a-SiO2 with an OH site density of 4.1 sites/nm², reaction O-H* + Hf(NEtMe)4 → O-Hf(NEtMe)3* + HNEtMe (Hf(NEtMe)4 = tetrakis(ethylmethylamido)hafnium) at a full inhibitor layer of bis(dimethylamino)dimethylsilane (bound by SiMe2(NMe2)2 + H* → SiC4H12N* + C2H7N; 2.1 per nm²), 1.45 nm² slab cell, gas phase at 10 Pa | transition-state theory on ωB97M-V//r2SCAN+rVV10 (remark: not checked against measurements; from a constrained structure, not a true saddle; one patch of a glass that a learned potential made; the slab has a lower form; with estimated vibrations) | log10 of the net rate per site in s⁻¹ at 150 °C, ignoring competing reactions -6.4 | log10 of the net rate per site in s⁻¹ at 250 °C, ignoring competing reactions -6.7 | log10 of the net rate per site in s⁻¹ at 350 °C, ignoring competing reactions -6.9
amorphous Si3N4 with 4.3×10¹⁴ cm⁻² NH2 and 4.3×10¹⁴ cm⁻² NH, reaction [C2H2O2]H* + RuO4 → [C2H2O2]ORuO2(OH)* at a full inhibitor layer of acetic acid (bound by AcOH + NH2* → C2H3O2* + NH3; 4.3 per nm²), 1.16 nm² slab cell, gas phase at 10 Pa | transition-state theory on HSE06-D3(BJ)//r2SCAN+rVV10 (remark: not checked against measurements; from a constrained structure, not a true saddle; its edge-sharing tetrahedra may be unusually reactive; one patch of a glass that a learned potential made; the slab has a lower form; with estimated vibrations) | log10 of the net rate per site in s⁻¹ at 150 °C, ignoring competing reactions -3.5 | log10 of the net rate per site in s⁻¹ at 250 °C, ignoring competing reactions -2.9 | log10 of the net rate per site in s⁻¹ at 350 °C, ignoring competing reactions -2.4